With r²SCAN, we obtain for GaCu$_3$Ti$_2$ [P4/mmm] (remark: doubtful) a DOS near E$_F$ (about ±0.2 eV) of 0.473 states/eV per atom.
Calculations on SnCd$_2$SiAs$_4$ [I$\bar{4}$2m] (+2.4% uniaxial strain along [100]) with LDA yield a DOS near E$_F$ (about ±0.2 eV) of 0.098 states/eV per atom, an energy relative to the unstrained structure of 2.228 meV/atom and a tension-positive uniaxial stress of 1.187 GPa.
Calculations on Ga$_2$Zr [P6/mmm] (+3% shear strain between [0001] and [11-20]) with LDA yield a DOS near E$_F$ (about ±0.2 eV) of 0.180 states/eV per atom, an energy relative to the unstrained structure of 4.542 meV/atom and a shear stress component of 2.880 GPa.
Calculations on cerium oxyselenide [P$\bar{3}$m1] (on the lattice of Ce2O2S) with GGA-PBEsol yield a DOS near E$_F$ (about ±0.2 eV) of 2.099 states/eV per atom, an electron spin polarization in an energy window around E$_F$ of 74.44 % and a largest atomic spin magnetic moment of 0.815 Bohr magnetons.
With HSE, we obtain for CaFeMnP2 [I-4m2] a DOS near E$_F$ (about ±0.2 eV) of 0.404 states/eV per atom, a modulus of rigidity (Hill average) of 87.04 GPa, a VRH Young's modulus of 197.8 GPa, a single-crystal elastic constant C11 of 322.3 GPa, a single-crystal elastic constant C12 of 55.97 GPa and a single-crystal elastic constant C13 of 24.31 GPa.
With GGA-PBEsol, we obtain for MnCo$_4$Fe [P6/mmm] (+1.2% uniaxial strain along [0001]) (remark: doubtful) a DOS near E$_F$ (about ±0.2 eV) of 0.993 states/eV per atom, an electron spin polarization in an energy window around E$_F$ of -36.24 %, a largest atomic spin magnetic moment of 2.850 Bohr magnetons, an energy relative to the unstrained structure of 1.734 meV/atom and a tension-positive uniaxial stress of 4.155 GPa.
With BEEF-vdW, we obtain for PtSrSi$_3$ [I4mm] (at 5 GPa) a DOS near E$_F$ (about ±0.2 eV) of 0.295 states/eV per atom.
Calculations on Lu$_3$YSb$_2$S$_2$ [Cm] with r²SCAN yield a DOS near E$_F$ (about ±0.2 eV) of 0.361 states/eV per atom.
Calculations on AgPt [R$\bar{3}$m] (on the lattice of PtPd) with HISS yield a DOS near E$_F$ (about ±0.2 eV) of 0.274 states/eV per atom and an average Fermi velocity of 11.89 10⁵ m/s.
Calculations on PtCo$_4$ [Immm] with vdW-DF-cx yield a DOS near E$_F$ (about ±0.2 eV) of 1.136 states/eV per atom, an electron spin polarization in an energy window around E$_F$ of -69.11 % and a largest atomic spin magnetic moment of 1.711 Bohr magnetons.
Calculations on Pd$_3$TeSe$_5$ [P3m1] (on the lattice of Pt3TeSe5) with BEEF-vdW yield a DOS near E$_F$ (about ±0.2 eV) of 0.479 states/eV per atom.
With HISS, we obtain for dicobalt silicide [P$\bar{6}$2m] a DOS near E$_F$ (about ±0.2 eV) of 0.175 states/eV per atom, an electron spin polarization in an energy window around E$_F$ of -4.51 % and a largest atomic spin magnetic moment of 1.479 Bohr magnetons.
With WC, we obtain for NiPtIr$_2$ [I$\bar{4}$m2] (+1.5% biaxial strain in the (001) plane, other dimensions held) a DOS near E$_F$ (about ±0.2 eV) of 1.237 states/eV per atom and an average Fermi velocity of 3.245 10⁵ m/s.
With GGA-PBEsol, we obtain for VNb$_3$CN$_2$ [Immm] a DOS near E$_F$ (about ±0.2 eV) of 0.537 states/eV per atom, a modulus of rigidity (Hill average) of 154.7 GPa, a VRH Young's modulus of 391.9 GPa, a VRH Poisson's ratio of 0.267, a polycrystalline longitudinal sound velocity of 7.926 km s⁻¹ and an aggregate shear-wave velocity V$_S$ of 4.468 km s⁻¹.
With WC, we obtain for Au$_2$Hf$_3$ [I4/mmm] a DOS near E$_F$ (about ±0.2 eV) of 1.003 states/eV per atom.
Calculations on ε-tricobalt nitride (-1.5% biaxial strain in the (11-20) plane) with GGA-PBEsol yield a DOS near E$_F$ (about ±0.2 eV) of 1.200 states/eV per atom, an electron spin polarization in an energy window around E$_F$ of -40.27 %, a largest atomic spin magnetic moment of 0.817 Bohr magnetons, an energy relative to the unstrained structure of 5.113 meV/atom and a mean biaxial stress (tension positive) of -6.063 GPa.